{"formula": "SiF2 adsorbed on the fluorinated m-HfO2(-111) surface with a surface F density of 18.3 nm⁻²", "case": "0.76 intact molecules per nm²", "xc": "r²SCAN+rVV10", "remark": "the surface is metastable, as it has a lower form; a bond of the surface opens", "surface preparation energy (distortion to the adsorption geometry) [eV]": 0.81, "E_def(adsorbate) [eV]": 0.41, "adsorbate-surface interaction energy E_int at the adsorbed geometry [eV]": -2.19, "E_ads,nl (nonlocal dispersion part of the adsorption energy) [eV]": -0.27, "ΔZPVE upon adsorption [eV]": 0.05, "highest harmonic ν̃ of the adsorbate [cm⁻¹]": 855}
{"formula": "SiCl3 adsorbed on hydroxylated α-Al2O3(0001), with 15.3 bridging OH per nm²", "case": "coverage 0.73 per nm², intact", "xc": "r²SCAN+rVV10", "remark": "a bond of the surface opens", "surface preparation energy (distortion to the adsorption geometry) [eV]": 1.39, "E_def(adsorbate) [eV]": 1.26, "adsorbate-surface interaction energy E_int at the adsorbed geometry [eV]": -3.64, "E_ads,nl (nonlocal dispersion part of the adsorption energy) [eV]": -0.38, "ΔZPVE upon adsorption [eV]": 0.02, "highest harmonic ν̃ of the adsorbate [cm⁻¹]": 625}
{"formula": "InCl3 adsorbed on hydroxylated monoclinic ZrO2(-111), with 4.5 bridging OH per nm²", "case": "coverage 0.75 per nm², intact", "xc": "r²SCAN+rVV10", "remark": "a bond of the surface opens", "surface preparation energy (distortion to the adsorption geometry) [eV]": 1.35, "E_def(adsorbate) [eV]": 1.09, "adsorbate-surface interaction energy E_int at the adsorbed geometry [eV]": -5.56, "E_ads,nl (nonlocal dispersion part of the adsorption energy) [eV]": -0.45, "ΔZPVE upon adsorption [eV]": 0.03, "highest harmonic ν̃ of the adsorbate [cm⁻¹]": 347}
{"formula": "SiMe3(NMe2) adsorbed on bare Mo(110)", "case": "coverage 0.89 per nm², intact", "xc": "r²SCAN+rVV10", "remark": "at best metastable, as a reacted form is lower in r2SCAN+rVV10", "surface preparation energy (distortion to the adsorption geometry) [eV]": 0.11, "E_def(adsorbate) [eV]": 0.33, "adsorbate-surface interaction energy E_int at the adsorbed geometry [eV]": -1.76, "E_ads,nl (nonlocal dispersion part of the adsorption energy) [eV]": -0.72}
{"formula": "NiCp2 adsorbed on amorphous SiO2 with 4.1 OH per nm²", "case": "0.69 intact molecules per nm²", "xc": "r²SCAN+rVV10", "remark": "one small patch, and a learned potential made the glass; the surface is metastable, as it has a lower form", "surface preparation energy (distortion to the adsorption geometry) [eV]": 0.12, "E_def(adsorbate) [eV]": 0.02, "adsorbate-surface interaction energy E_int at the adsorbed geometry [eV]": -0.99, "E_ads,nl (nonlocal dispersion part of the adsorption energy) [eV]": -0.49}
{"formula": "TiN(111) with 1 ML NH on the next N sites and adsorbed CO2", "case": "1.08 intact molecules per nm²", "xc": "r²SCAN+rVV10", "remark": "an idealized termination; at best metastable, as a reacted form is lower in r2SCAN+rVV10", "surface preparation energy (distortion to the adsorption geometry) [eV]": 0.02, "E_def(adsorbate) [eV]": 0.00, "adsorbate-surface interaction energy E_int at the adsorbed geometry [eV]": -0.21, "E_ads,nl (nonlocal dispersion part of the adsorption energy) [eV]": -0.13, "ΔZPVE upon adsorption [eV]": 0.01, "highest harmonic ν̃ of the adsorbate [cm⁻¹]": 2402}
{"formula": "Ru(0001) with adsorbed CH2F2 and no other surface species or termination layer", "case": "0.99 intact molecules per nm²", "xc": "r²SCAN+rVV10", "surface preparation energy (distortion to the adsorption geometry) [eV]": 0.01, "E_def(adsorbate) [eV]": 0.01, "adsorbate-surface interaction energy E_int at the adsorbed geometry [eV]": -0.38, "E_ads,nl (nonlocal dispersion part of the adsorption energy) [eV]": -0.23, "ΔZPVE upon adsorption [eV]": 0.02, "highest harmonic ν̃ of the adsorbate [cm⁻¹]": 3121}
{"formula": "Sn(NMe2)4 adsorbed on β-Si3N4(0001) with 6.0 OH and 6.0 NH per nm²", "case": "0.67 intact molecules per nm²", "xc": "r²SCAN+rVV10", "remark": "the surface is metastable, as it has a lower form", "surface preparation energy (distortion to the adsorption geometry) [eV]": 0.61, "E_def(adsorbate) [eV]": 0.25, "adsorbate-surface interaction energy E_int at the adsorbed geometry [eV]": -2.14, "E_ads,nl (nonlocal dispersion part of the adsorption energy) [eV]": -0.61}
{"formula": "hexafluoroacetylacetone (enol) adsorbed on bare cubic TaN(100), distorted", "case": "0.65 intact molecules per nm²", "xc": "r²SCAN+rVV10", "remark": "the thin slab distorts; the surface is metastable, as it has a lower form", "surface preparation energy (distortion to the adsorption geometry) [eV]": 0.69, "E_def(adsorbate) [eV]": 2.80, "adsorbate-surface interaction energy E_int at the adsorbed geometry [eV]": -7.77, "E_ads,nl (nonlocal dispersion part of the adsorption energy) [eV]": -0.80}
{"formula": "TaCl5 on unpassivated MgO(100)", "case": "0.71 intact molecules per nm²", "xc": "r²SCAN+rVV10", "remark": "a bond of the surface opens", "surface preparation energy (distortion to the adsorption geometry) [eV]": 1.73, "E_def(adsorbate) [eV]": 1.33, "adsorbate-surface interaction energy E_int at the adsorbed geometry [eV]": -5.88, "E_ads,nl (nonlocal dispersion part of the adsorption energy) [eV]": -0.51, "ΔZPVE upon adsorption [eV]": 0.03, "highest harmonic ν̃ of the adsorbate [cm⁻¹]": 408}
{"formula": "EtSH adsorbed on hydroxylated anatase TiO2(001), with 4.7 terminal OH per nm²", "case": "0.78 intact molecules per nm²", "xc": "r²SCAN+rVV10", "remark": "the real surface's reconstruction is left out", "surface preparation energy (distortion to the adsorption geometry) [eV]": 0.33, "E_def(adsorbate) [eV]": 0.04, "adsorbate-surface interaction energy E_int at the adsorbed geometry [eV]": -1.05, "E_ads,nl (nonlocal dispersion part of the adsorption energy) [eV]": -0.30}
{"formula": "CF2 adsorbed on Si(110)-(1×1)-H with monolayer H termination of the top Si atoms", "case": "0.80 intact molecules per nm²", "xc": "r²SCAN+rVV10", "remark": "at best metastable, as a reacted form is lower in r2SCAN+rVV10; a bond of the surface opens", "surface preparation energy (distortion to the adsorption geometry) [eV]": 2.75, "E_def(adsorbate) [eV]": 0.06, "adsorbate-surface interaction energy E_int at the adsorbed geometry [eV]": -3.09, "E_ads,nl (nonlocal dispersion part of the adsorption energy) [eV]": -0.09, "ΔZPVE upon adsorption [eV]": 0.08, "highest harmonic ν̃ of the adsorbate [cm⁻¹]": 1275}